First-principles data

Crystal & Symmetry & System & Theory & Remark & Result \\
\hline
monoclinic HfO$_{2}$ & P2$_{1}$/c, no. 14 & Zr-for-Hf substitution paired with an O-site vacancy (ZrHf–VO), O site surrounded by 3 Hf atoms averaging 2.08 Å away, m$_{tot}$(q = +2) = 0 μB, m$_{tot}$(q = +1) = 1 μB & HISS & such values missed their lab check & vertical emission energy if radiative (electron capture at charge +2) 1.10 eV; vertical photoionization energy (electron release from charge +1) 3.68 eV \\
diamond cubic Si & - & substitutional Mn (MnSi), total spin moment of 2 μB in the +1 charge state and 3 μB in the 0 charge state & DFT (r2SCAN) & may be a broken-symmetry spin state; such energies were too low in their lab check & vertical emission energy if radiative (electron capture at charge +1) 0.59 eV; vertical photoionization energy (electron release from charge 0) 0.72 eV; vertical emission energy if radiative (hole capture at charge 0) 0.06 eV; vertical photoionization energy (hole release from charge +1) 0.18 eV \\
β-Si$_{3}$N$_{4}$ & - & Mg-for-Si substitution paired with a N-site vacancy (MgSi–VN), N site surrounded by 3 Si atoms averaging 1.74 Å away, m$_{tot}$(q = -2) = 1 μB, m$_{tot}$(q = -3) = 0 μB & HISS & the pair isn't bound at some charges; such values missed their lab check & vertical emission energy if radiative (electron capture at charge -2) 0.27 eV; vertical photoionization energy (electron release from charge -3) 2.00 eV; vertical emission energy if radiative (hole capture at charge -3) 4.62 eV; vertical photoionization energy (hole release from charge -2) 6.36 eV \\
wurtzite GaN & - & Re-for-Ga substitution (ReGa), total spin moment of 2 μB in the +2 charge state and 1 μB in the +1 charge state & DD-r2SCAN & such values missed their lab check & vertical emission energy if radiative (electron capture at charge +2) 0.82 eV; vertical photoionization energy (electron release from charge +1) 1.99 eV; vertical emission energy if radiative (hole capture at charge +1) 1.71 eV; vertical photoionization energy (hole release from charge +2) 2.87 eV \\